Simulation summary

Compound	Space group	Case	Method	Result
FeCo$_{7}$Pd$_{4}$	#156	zinc atom occupying a cobalt lattice site (site 1 of 7), 14.3% Zn	r2SCAN meta-GGA	N(E) within ~0.4 eV of E$_{F}$ 0.733 states/eV per atom; near-E$_{F}$ spin polarization -59.39 %; total magnetic moment per cell 15.38 μ_B; maximum local spin moment 2.957 μ_B
Ca$_{6}$CuPd$_{2}$Au$_{3}$	#65	-	vdW-DF3-opt1	E$_{f}$ -0.68 eV/atom